Computed values

r²SCAN run on F6HRuTl in P1 finished: average volume per atom = 15 Å³/atom